Computed values

With PET-MAD-S 1.6 (machine-learned potential), we obtain for monoclinic Hf2ZrWC4 in C2/m a formation energy from the elements of -0.83 eV per atom.